Simulation summary

[r²SCAN+rVV10] Si(001)-(2×1):H surface (termination intact outside the sites involved), band of the symmetric Si-H stretch of SiH2 bonded to Cl and Ge (one mode per cell) at the reacting site after the step SiH2Cl2(g) → SiH2Cl* + Cl* (at the two atoms of one dimer (bare Si and bare Ge)), simulation cell of 2.4 nm² (remark: not checked against measurements; the product may have lower forms): infrared intensity (per cell, field normal to the surface) = 0.4 km/mol
[HSE06 hybrid DFT] C (Fd-3m), Pt on C's site, in its lowest form at each charge (remark: the spin is unsure): transition level above the valence band top at a hydrostatic volume change of -1.5% (+1/0) = 2.451 eV, transition level above the valence band top at a hydrostatic volume change of +1.5% (+1/0) = 2.404 eV, transition level above the valence band top at -2% biaxial strain in the (001) plane in the most favourable orientation (+1/0) = 2.183 eV, transition level above the valence band top at +2% biaxial strain in the (001) plane in the most favourable orientation (+1/0) = 1.935 eV, transition level above the valence band top at -1% strain under uniaxial stress along [110] in the most favourable orientation (+1/0) = 2.329 eV, transition level above the valence band top at +1% strain under uniaxial stress along [110] in the most favourable orientation (+1/0) = 2.195 eV
[LAK on r²SCAN geometries] amorphous Ga-Zn oxide (Ga:Zn = 1:5), O atom (bonded to 1 Ga and 2 Zn; to 2 Ga and 2 Zn without the defect; 3.96 Å from the defect) at interstitial H (charge +1; as a hydroxyl; nearest metals Zn at 2.4 Å, Ga at 2.5 Å, Zn at 2.6 Å, Zn at 2.6 Å and Zn at 2.8 Å) (remark: such values missed their lab check; a learned potential made the glass; includes a lasting rearrangement of the glass): quadrupole coupling C_Q of ¹⁷O = -2.14 MHz
[rev-vdW-DF2] reaction Pt(CH3)2(CO)2* → Pt(CH3)(CO)2* + CH3* on Si-terminated PtSi(011) (axes b < a < c) precovered with 17.7 Pt per nm², A = 1.58 nm² (remark: this method missed its lab check on clean surfaces' barriers; the clean surface's value is doubtful): energy of the transition state less that on the clean surface, both relative to the gas = -0.94 eV
[HISS] β-Ga2O3 (C2/m), Re on Ga's site, on the Ga site with 4 O neighbours at a mean 1.84 Å, net spin 0 μB at charge +4 and 1 μB at charge +3, in a metastable form at charge +3 (remark: one vibration describes it poorly; such barriers missed their lab check, and real ones can be far lower): Marcus capture barrier (electron capture at charge +4) = 0.87 eV
[LAK with a full core hole on r²SCAN geometries] amorphous indium gallium zinc oxide with an atomic ratio of In:Ga:Zn = 3:1:2, O atom (neighbours Ga at 1.89 Å (which has 4 O), Zn at 1.95 Å (4 O), Ga at 1.95 Å (5 O); 2.87 Å from the defect) at an O vacancy (charge +2; the missing O was bonded to 1 In, 1 Ga and 2 Zn; nearest metals Zn at 2.6 Å, Zn at 2.9 Å, Ga at 3.1 Å, In at 3.1 Å and In at 3.4 Å), broadened by 1 eV, energy scale aligned to the experimental peak of ZnO (remark: not checked against measurements; a learned potential made the glass; includes a lasting rearrangement of the glass): peak cross-section of the O K-edge absorption (1st of 3 peaks) = 1.24 Mb, peak cross-section of the O K-edge absorption (2nd of 3 peaks) = 0.79 Mb, peak cross-section of the O K-edge absorption (3rd of 3 peaks) = 0.42 Mb
[r²SCAN-D4//rev-vdW-DF2] sublimation Cu3(C5BrF6N2)3(s) → Cu3(C5BrF6N2)3(g) (C5BrF6N2 has SMILES FC(F)(F)c1n[n-]c(C(F)(F)F)c1Br), molecular solid with P21/c symmetry, 8-formula-unit primitive cell, idealized ordered version of a disordered crystal (remark: the same calculation in rev-vdW-DF2 missed its lab check on differences between like compounds): static sublimation energy (no vibrations) = 185.4 kJ/mol, sublimation enthalpy at 298 K (estimated as the static energy minus 2RT) = 180.4 kJ/mol, D4 dispersion part of the static sublimation energy = 118.7 kJ/mol
[DFT-LDA] Hf0.5Zr0.5O2 (polar orthorhombic, No. 29) doped with Sc and P on 6.25% and 6.25% of the cation sites respectively, fully relaxed, single Hf14Zr14Sc2P2O64 SQS (remark: not checked against measurements; uncertain, as one strain is very soft): Hill bulk modulus = 210 GPa, Hill shear modulus = 95 GPa
[r²SCAN on HSE06 geometries] monoclinic zirconium(IV) oxide (P21/c), substitutional carbon impurity at the oxygen site paired with a substitutional chlorine impurity at the oxygen site, charge 0, spin 1/2, on the O site with 4 Zr at a mean 2.21 Å and the O site with 3 Zr at a mean 2.09 Å, about C1 symmetry, nucleus: Cl with 3 Zr at 2.43 to 2.58 Å, 1 C at 2.49 Å and 3 O at 2.67 to 2.78 Å, part of the defect, 2.49 Å from the atom with the most spin (remark: this charge is never the stable one): quadrupole coupling eQVzz/h of ³⁵Cl = 12.2 MHz, net spin on the atom (in its Voronoi cell) = 0.094 electrons
[rev-vdW-DF2] adsorbed H atom on the Si-terminated (110) surface of Mo3Si carrying 17.7 preadsorbed Si per nm², A = 1.35 nm² (remark: the surface itself rearranges; the layer rearranges into a lower form than its reference; the search may have missed a lower arrangement of the layer): net Bader charge on the adsorbate = -0.60 e, work function change on adsorption = 0.02 eV, highest harmonic wavenumber of the adsorbate = 1953 cm-1
[r²SCAN ΔSCF] a-InGaO (In:Ga = 2:1), O atom (neighbours Ga at 1.83 Å (which has 4 O), Ga at 1.95 Å (5 O), In at 2.08 Å (6 O); 2.68 Å from the defect) at an O vacancy holding two H (charge 0; as two H on metals; the missing O was bonded to 1 In and 2 Ga; nearest metals Ga at 1.9 Å, Ga at 2.0 Å, In at 2.5 Å, In at 3.1 Å and In at 3.3 Å) (remark: not checked against measurements; a learned potential made the glass): core-level O 1s binding-energy shift (relative to its element's mean in the defect-free film) = 0.03 eV
[PBEsol on rescaled r²SCAN geometries] AuAl2 (Fm-3m), free-standing 1.06 nm thick (110) film, 5 atomic layers, 300 K, current along [1-10] (remark: not checked against measurements): ballistic conductance per width (Fermi level shifted by -0.2 eV) = 10.3 G₀/nm, ballistic conductance per width (Fermi level shifted by -0.1 eV) = 10.3 G₀/nm, ballistic conductance per width (Fermi level shifted by +0.1 eV) = 8.63 G₀/nm, ballistic conductance per width (Fermi level shifted by +0.2 eV) = 8.31 G₀/nm
[r²SCAN on HSE06 geometries] aluminium nitride (AlN), substitutional zinc impurity at the aluminum site paired with a nitrogen vacancy, charge -1, spin 1/2, about Cs symmetry, nucleus: Al with 4 N at 1.87 to 1.89 Å, 3.05 Å from the atom with the most spin: quadrupole coupling eQVzz/h of ²⁷Al = 0.69 MHz, net spin on the atom (in its Voronoi cell) = 0.008 electrons
[LC-ωPBE] As–As bonded As dangling bond with two further Ga back-bonds, close to the Al2O3-on-As-terminated GaAs(001) interface, 1.2 Å into the GaAs from interface 1, the upper As-terminated (001) face of GaAs against Al2O3, total charge 0, reaction: among the atoms of As• + HCl, a step that breaks Cl-H and forms As-H (remark: one path at one site in one model; a more direct path may be much lower; not checked against measurements): forward barrier = 0.09 eV, reverse barrier = 2.26 eV
[r²SCAN+rVV10] amorphous Al2O3 with no adsorbates or capping groups, etch step *AlBr2 + HBr(g) → *AlBr2-Br + H (on 1 Br) (HBr splitting its H-Br bond; once the site has reacted with 2 HBr), before the step the site Al has bonds of 1.70, 1.78 and 1.83 (to O) and 2.29 Å (to Br), 1.11 nm² slab cell (remark: one patch of a glass that a learned potential made; the reference surface relaxed to a lower form; the site starts with other ligands than the equation's): calculated gap of the thin slab with its surface states (before the step) = 4.39 eV
[rev-vdW-DF2] Ge(111), with one H on each top Ge atom, ordered monolayer of the alkene C14H28 (Ge-H* + R-CH=CH2 → Ge-CH2CH2R*, R = dodecyl), 3.61 molecules per nm², 1 per cell (remark: this kind of calculation missed its lab check; such tilts were far too large): tilt of the tails from the surface normal = 51 degrees
[B3LYP-D4/C-PCM] the second transition state in the aqueous oxidation of the Si-Si bond of SiF3-SiH(SiH3)2 (a cluster model of silicon) by HO2⁻, 3 further explicit waters, etchant at 1 mol/L, multistep oxidation; at this point: Si-O forms, Si-Si breaks, O-O breaks and H transfer: Si-Si distance (bond to the leaving group) = 2.495 Å, magnitude of the imaginary frequency = 465 cm-1
[r2SCAN meta-GGA] cubic cadmium monosulfide (CdS) (F-43m), tensile axis ∥ [110], all other σ_ij = 0 (remark: not checked against measurements): engineering tensile strain at the peak stress = 17.5 %
[HSE06 hybrid DFT] rutile tin(IV) oxide, substitutional technetium impurity at the tin site, spin-polarized, total moment 2 μB at charge state +1 and 3 μB at charge state 0 (remark: such energies were too low in their lab check): vertical emission energy if radiative (electron capture at charge +1) = 0.46 eV, vertical photoionization energy (electron release from charge 0) = 2.17 eV, vertical emission energy if radiative (hole capture at charge 0) = 0.69 eV, vertical photoionization energy (hole release from charge +1) = 2.40 eV
[r²SCAN+rVV10] bare β-Si3N4(0001), band of the rock of CH3 bonded to Si (the 2nd highest in wavenumber of 3 such; 3 modes per cell) at the reacting site after the step SiMe3(NMe2) → SiMe3* + NMe2*, 1.5 nm² cell (remark: such values missed their lab check in r2SCAN+rVV10; the product may have lower forms): harmonic wavenumber (intensity-weighted mean) = 826 cm-1
[r²SCAN on r²SCAN+rVV10 geometries] hydroxylated anatase TiO2(001), with 4.7 terminal OH per nm², Cl atom (bonded to Al; accepting an H bond from O) of intact adsorbed AlMe2Cl, coverage 0.78 per nm² (remark: the real surface's full reconstruction is left out; at best metastable, as a reacted form is lower): Bader charge of Cl (ground state) = -0.81 e, Bader charge of Cl (with the core hole, counting its charge) = 0.00 e, adsorbate's gain of Bader electrons with the core hole (which overstates the charge transfer) = 0.10
[r²SCAN ΔSCF on r²SCAN+rVV10 geometries] bare (100) face of TiN, Hf atom (bonded to 4 N, and to N of the surface) of intact adsorbed Hf(NEtMe)4, coverage = 0.56/nm2 (remark: its lab check passed, but had no case like this; its calibration, in a metal, may not carry over; less sure for a transition metal in a compound): core-level Hf 4f7/2 binding energy (from the Fermi level, calibrated to one measured line) = 16.14 eV
[r²SCAN on HSE06 geometries] wurtzite ZnO (P63mc), Cu on Zn's site next to Mg on Zn's site, charge 0, spin 1/2, about C1 symmetry, nucleus: O with 1 Mg at 1.95 Å, 1 Cu at 1.97 Å and 2 Zn at 1.97 to 1.98 Å, 1.97 Å from the atom with the most spin: quadrupole coupling eQVzz/h of ¹⁷O = 2.57 MHz, net spin on the atom (in its Voronoi cell) = 0.051 electrons
[rev-vdW-DF2] CF2C(O)O adsorbed on Rh(100): net Bader charge on the adsorbate = -0.84 e, work function change on adsorption (one adsorbate per 1.16 nm²) = 0.29 eV, highest harmonic wavenumber of the adsorbate = 1381 cm-1
[RPBE//r²SCAN+rVV10] GaAs(110) surface without adsorbates, reaction Ga(CH3)3(g) → Ga(CH3)2* + CH3* (dissociative adsorption; Ga(CH3)2 goes to the As atom and CH3 to the In atom) at two bonded surface atoms (bare In and bare As), surface supercell of 1.35 nm² (remark: not checked against measurements; the adsorbed state is at another site): adsorption energy before reaction (negative if bound) = 0.24 eV
[HSE06 on r²SCAN geometries] amorphous indium gallium zinc oxide with an atomic ratio of In:Ga:Zn = 5:1:3, nearest metal to an H on metal at an O vacancy holding two H (charge +2) (remark: such values missed their lab check, which had only other elements; a learned potential made the glass; some sites include a lasting rearrangement of the glass): size of the quadrupole coupling C_Q of ¹¹⁵In (mean over 5 sites where that is In) = 247 MHz, size of the quadrupole coupling C_Q of ¹¹⁵In (lowest of 5 sites where that is In) = 174 MHz, size of the quadrupole coupling C_Q of ¹¹⁵In (highest of 5 sites where that is In) = 304 MHz, scatter (1σ) of the size of the quadrupole coupling C_Q of ¹¹⁵In (over 5 sites where that is In) = 58 MHz
[LC-ωPBE-D3(BJ)/SMD//B3LYP-D4] Si(OH)3-Si(SiH3)(GeH3)2/F⁻ etch reaction (SiGe cluster model, Si-Si bond breaking, aqueous), associative pathway, 3 additional explicit waters, etchant concentration 1 mol/L (remark: this method missed its lab check): Gibbs energy of the product complex relative to the separated reactants (25 °C) = -53.0 kJ/mol
[TASK] N substituting for Si close to the interface of SiO2 with the polar 4H-SiC surfaces, 0.6 Å deep in 4H-SiC from interface 2, SiO2 on the (000-1) C face, 4-fold C-coordinated site (remark: one site in one model; one charge is only metastable; includes a wider rearrangement of the stack; its depth differs with its charge; the same calculation in HSE06 missed its lab check): transition level above valence band of 4H-SiC (+3/+2) = -1.71 eV, transition level above valence band of 4H-SiC (+2/+1) = -1.34 eV
[DFT (PBEsol)] thorium at the coincidence-lattice interface between the (111) face of Ir and the (001) face of TiN, one impurity atom per 1.02 nm², near-coincidence match of 16:11 surface cells, in-plane rotation 4.3°, misfit accommodated by straining TiN 3.6% and 0.3% (remark: the same calculation in r2SCAN missed its lab check; an idealized interface, with no sites tried inside the TiN): Rice-Wang change in the work of separation per solute atom (negative if embrittling) (solute on the TiN fracture surface) = 2.97 eV
[r2SCAN meta-GGA] monoclinic Ga2O3 (β phase, C2/m) with a substitutional Tl density of 6.3×10²⁰/cm³ (1.67% of the Ga lattice sites), periodically repeated neutral dopants, site with 6 O neighbors and point symmetry m, r2SCAN lattice constants of the pristine host, no SOC (remark: not checked against measurements; another form is close in energy, and other methods may prefer it): dopant scattering potential for electrons (rms matrix element times cell volume, between states 0.56 Å⁻¹ apart and 0.92 eV from the band edge) = 190 eV Å³
[rev-vdW-DF2 on r²SCAN+rVV10 geometries] amorphous LaAlO3, one Ne atom, at one cell's lowest site, centred 2.4 Å from the nearest atom of the undisturbed glass, closest contact Ne to O 2.60 Å (remark: not checked against measurements; a learned potential made the glass): solution energy (from the free gas, negative if bound) = 0.29 eV
[HSE06 hybrid DFT] interstitial Si near the interface of SiO2 on Si3N4, 6.6 Å into the amorphous Si3N4 from interface 2, bonded to 4 N at charge +4, bonded to 1 H + 2 N + 1 Si at charge -2 (remark: one site in one model; a metastable level; its rebonding leaves an atom further out short of a bond; the defect moves or rebonds away from this site; not converged with the cell's size; this method missed its lab check): transition level above valence band of amorphous SiO2 (+1/0) = 4.05 eV, transition level below conduction band of amorphous SiO2 (+1/0) = 3.42 eV